Simulation summary

* ScCo4Sn in #216: r2SCAN meta-GGA bare Drude plasma energy 2.57 eV, lowest plasmon excitation energy 15.48 eV, localised surface plasmon Q factor (−ε_1/ε_2) for 633 nm light 0.20, solar energy absorption of an opaque layer 40 %, luminous transmittance T_lum for a 10 nm thin film 15 %, average interband dielectric loss factor ε″ over the 800–2500 nm band 32
* Sc3ZrCu4 in #123: r2SCAN meta-GGA bare Drude plasma energy 4.50 eV, lowest principal unscreened plasma frequency 3.94 eV, lowest plasmon excitation energy 13.22 eV, localised surface plasmon Q factor (−ε_1/ε_2) for 633 nm light 0.29, solar energy absorption of an opaque layer 41 %, luminous transmittance T_lum for a 10 nm thin film 46 %
* Sr2Al3Sn in #166: r2SCAN meta-GGA bare Drude plasma energy 4.65 eV, lowest principal unscreened plasma frequency 4.59 eV, lowest plasmon excitation energy 12.50 eV, localised surface plasmon Q factor (−ε_1/ε_2) for 633 nm light 0.55, solar energy absorption of an opaque layer 36 %, luminous transmittance T_lum for a 10 nm thin film 27 %
* La3CuAl3Sn2 in #189: r2SCAN meta-GGA bare Drude plasma energy 2.94 eV, lowest principal unscreened plasma frequency 2.60 eV, lowest plasmon excitation energy 12.97 eV, solar energy absorption of an opaque layer 44 %, luminous transmittance T_lum for a 10 nm thin film 19 %, energy width ΔE of the hyperbolic window 0.00 eV
* TiVAu in #129: r2SCAN meta-GGA bare Drude plasma energy 1.95 eV, lowest plasmon excitation energy 12.78 eV, solar energy absorption of an opaque layer 46 %, luminous transmittance T_lum for a 10 nm thin film 17 %, energy width ΔE of the hyperbolic window 0.00 eV, average interband dielectric loss factor ε″ over the 800–2500 nm band 28
* Ba3Rh7P2 in #166: r2SCAN meta-GGA bare Drude plasma energy 3.07 eV, lowest principal unscreened plasma frequency 2.86 eV, lowest plasmon excitation energy 15.31 eV, solar energy absorption of an opaque layer 45 %, luminous transmittance T_lum for a 10 nm thin film 28 %, energy width ΔE of the hyperbolic window 0.00 eV
* YbAuAl in #62: r2SCAN meta-GGA bare Drude plasma energy 3.18 eV, lowest principal unscreened plasma frequency 2.70 eV, lowest plasmon excitation energy 14.03 eV, localised surface plasmon Q factor (−ε_1/ε_2) for 633 nm light 0.30, solar energy absorption of an opaque layer 37 %, luminous transmittance T_lum for a 10 nm thin film 29 %
* TiMn2Al5 in #139: r2SCAN meta-GGA bare Drude plasma energy 2.92 eV, lowest principal unscreened plasma frequency 1.94 eV, lowest plasmon excitation energy 17.34 eV, solar energy absorption of an opaque layer 44 %, luminous transmittance T_lum for a 10 nm thin film 19 %, energy width ΔE of the hyperbolic window 0.00 eV
* Sr2Ir3AuSn4 in #115: r2SCAN meta-GGA bare Drude plasma energy 3.91 eV, lowest principal unscreened plasma frequency 2.53 eV, localised surface plasmon Q factor (−ε_1/ε_2) for 633 nm light 0.36, solar energy absorption of an opaque layer 37 %, luminous transmittance T_lum for a 10 nm thin film 35 %, average interband dielectric loss factor ε″ over the 800–2500 nm band 41
* LiRh2Zn3 in #65: r2SCAN meta-GGA bare Drude plasma energy 4.79 eV, lowest principal unscreened plasma frequency 4.43 eV, lowest plasmon excitation energy 13.79 eV, localised surface plasmon Q factor (−ε_1/ε_2) for 633 nm light 0.26, solar energy absorption of an opaque layer 43 %, luminous transmittance T_lum for a 10 nm thin film 30 %
* Ba2PtIn in Cm: r2SCAN+rVV10 bare Drude plasma energy 2.79 eV, lowest principal unscreened plasma frequency 2.41 eV, lowest plasmon excitation energy 6.86 eV, localised surface plasmon Q factor (−ε_1/ε_2) for 633 nm light 0.58, solar energy absorption of an opaque layer 46 %, luminous transmittance T_lum for a 10 nm thin film 52 %
* CaMg2Au2In2 in #166: r2SCAN meta-GGA bare Drude plasma energy 5.64 eV, lowest principal unscreened plasma frequency 5.25 eV, lowest plasmon excitation energy 10.50 eV, localised surface plasmon Q factor (−ε_1/ε_2) for 633 nm light 0.82, solar energy absorption of an opaque layer 33 %, luminous transmittance T_lum for a 10 nm thin film 43 %
* ZrTa2Ga2 in #127: r2SCAN meta-GGA bare Drude plasma energy 4.36 eV, lowest principal unscreened plasma frequency 3.39 eV, lowest plasmon excitation energy 18.94 eV, solar energy absorption of an opaque layer 47 %, luminous transmittance T_lum for a 10 nm thin film 28 %, energy width ΔE of the hyperbolic window 0.00 eV
* Cu4Au in #71: r2SCAN meta-GGA bare Drude plasma energy 7.97 eV, lowest principal unscreened plasma frequency 7.52 eV, localised surface plasmon Q factor (−ε_1/ε_2) for 633 nm light 1.1, solar energy absorption of an opaque layer 21 %, luminous transmittance T_lum for a 10 nm thin film 38 %, energy width ΔE of the hyperbolic window 0.00 eV
* HfZrRu in #107: r2SCAN meta-GGA bare Drude plasma energy 4.45 eV, lowest principal unscreened plasma frequency 3.09 eV, lowest plasmon excitation energy 13.28 eV, solar energy absorption of an opaque layer 44 %, luminous transmittance T_lum for a 10 nm thin film 18 %, energy width ΔE of the hyperbolic window 0.00 eV
* Zr3O in R-3c: r2SCAN meta-GGA bare Drude plasma energy 2.13 eV, lowest principal unscreened plasma frequency 1.77 eV, lowest plasmon excitation energy 14.58 eV, solar energy absorption of an opaque layer 45 %, luminous transmittance T_lum for a 10 nm thin film 22 %, energy width ΔE of the hyperbolic window 0.00 eV
* PtRhTe3 in #166: r2SCAN+rVV10 bare Drude plasma energy 4.67 eV, lowest principal unscreened plasma frequency 3.28 eV, lowest plasmon excitation energy 18.94 eV, localised surface plasmon Q factor (−ε_1/ε_2) for 633 nm light 0.07, solar energy absorption of an opaque layer 38 %, luminous transmittance T_lum for a 10 nm thin film 22 %
* Hf5CuPb3 in P63/mcm: r2SCAN meta-GGA bare Drude plasma energy 2.92 eV, lowest principal unscreened plasma frequency 1.87 eV, lowest plasmon excitation energy 15.68 eV, solar energy absorption of an opaque layer 48 %, luminous transmittance T_lum for a 10 nm thin film 24 %, energy width ΔE of the hyperbolic window 0.00 eV
* Y2Ni3IrP4 in #115: r2SCAN meta-GGA bare Drude plasma energy 3.52 eV, lowest principal unscreened plasma frequency 3.02 eV, lowest plasmon excitation energy 19.28 eV, solar energy absorption of an opaque layer 46 %, luminous transmittance T_lum for a 10 nm thin film 24 %, energy width ΔE of the hyperbolic window 0.00 eV
* LaMg3 in #194: r2SCAN meta-GGA bare Drude plasma energy 2.53 eV, lowest principal unscreened plasma frequency 2.36 eV, lowest plasmon excitation energy 10.73 eV, localised surface plasmon Q factor (−ε_1/ε_2) for 633 nm light 0.45, solar energy absorption of an opaque layer 38 %, luminous transmittance T_lum for a 10 nm thin film 27 %
* Y2Pd3Ag2 in #12: r2SCAN meta-GGA bare Drude plasma energy 4.45 eV, lowest principal unscreened plasma frequency 3.93 eV, lowest plasmon excitation energy 9.22 eV, localised surface plasmon Q factor (−ε_1/ε_2) for 633 nm light 0.35, solar energy absorption of an opaque layer 40 %, luminous transmittance T_lum for a 10 nm thin film 36 %
* VWRhIr in I-4m2: r2SCAN meta-GGA bare Drude plasma energy 6.85 eV, lowest principal unscreened plasma frequency 5.91 eV, solar energy absorption of an opaque layer 36 %, luminous transmittance T_lum for a 10 nm thin film 10 %, energy width ΔE of the hyperbolic window 0.00 eV, average interband dielectric loss factor ε″ over the 800–2500 nm band 22
* Sc6IrIn5 in #71: r2SCAN meta-GGA bare Drude plasma energy 2.83 eV, lowest principal unscreened plasma frequency 2.64 eV, lowest plasmon excitation energy 12.96 eV, solar energy absorption of an opaque layer 46 %, luminous transmittance T_lum for a 10 nm thin film 25 %, energy width ΔE of the hyperbolic window 0.00 eV
* CaRuRh2Ga4 in #166: r2SCAN meta-GGA bare Drude plasma energy 3.75 eV, lowest principal unscreened plasma frequency 1.35 eV, lowest plasmon excitation energy 17.00 eV, solar energy absorption of an opaque layer 47 %, luminous transmittance T_lum for a 10 nm thin film 24 %, energy width ΔE of the hyperbolic window 0.13 eV
* Pu2N2Te in #139: r2SCAN meta-GGA bare Drude plasma energy 0.89 eV, lowest plasmon excitation energy 15.98 eV, solar energy absorption of an opaque layer 62 %, luminous transmittance T_lum for a 10 nm thin film 50 %, average interband dielectric loss factor ε″ over the 800–2500 nm band 16
* YAuZn4 in #63: r2SCAN meta-GGA bare Drude plasma energy 4.98 eV, lowest principal unscreened plasma frequency 4.10 eV, lowest plasmon excitation energy 13.02 eV, localised surface plasmon Q factor (−ε_1/ε_2) for 633 nm light 0.93, solar energy absorption of an opaque layer 29 %, luminous transmittance T_lum for a 10 nm thin film 29 %
* PtSnSb in #10: r2SCAN meta-GGA bare Drude plasma energy 4.88 eV, lowest principal unscreened plasma frequency 4.28 eV, lowest plasmon excitation energy 15.96 eV, solar energy absorption of an opaque layer 43 %, luminous transmittance T_lum for a 10 nm thin film 20 %, energy width ΔE of the hyperbolic window 0.00 eV
* Y2Pt4InSn3 in #115: r2SCAN meta-GGA bare Drude plasma energy 4.81 eV, lowest principal unscreened plasma frequency 4.13 eV, lowest plasmon excitation energy 13.81 eV, localised surface plasmon Q factor (−ε_1/ε_2) for 633 nm light 0.19, solar energy absorption of an opaque layer 42 %, luminous transmittance T_lum for a 10 nm thin film 38 %
* Ni8GaGe2 in #12: r2SCAN meta-GGA bare Drude plasma energy 4.30 eV, lowest principal unscreened plasma frequency 4.06 eV, lowest plasmon excitation energy 18.13 eV, localised surface plasmon Q factor (−ε_1/ε_2) for 633 nm light 0.44, solar energy absorption of an opaque layer 38 %, luminous transmittance T_lum for a 10 nm thin film 31 %
* La4Cu3In in #25: r2SCAN meta-GGA bare Drude plasma energy 2.78 eV, lowest principal unscreened plasma frequency 2.17 eV, lowest plasmon excitation energy 6.13 eV, localised surface plasmon Q factor (−ε_1/ε_2) for 633 nm light 0.37, solar energy absorption of an opaque layer 40 %, luminous transmittance T_lum for a 10 nm thin film 27 %
* SrCuSn3 in #63: r2SCAN meta-GGA bare Drude plasma energy 4.44 eV, lowest principal unscreened plasma frequency 2.04 eV, lowest plasmon excitation energy 12.48 eV, localised surface plasmon Q factor (−ε_1/ε_2) for 633 nm light 0.20, solar energy absorption of an opaque layer 37 %, luminous transmittance T_lum for a 10 nm thin film 25 %
* BaPdAg2In in Imm2: r2SCAN meta-GGA bare Drude plasma energy 4.84 eV, lowest principal unscreened plasma frequency 4.05 eV, lowest plasmon excitation energy 7.99 eV, localised surface plasmon Q factor (−ε_1/ε_2) for 633 nm light 0.76, solar energy absorption of an opaque layer 34 %, luminous transmittance T_lum for a 10 nm thin film 38 %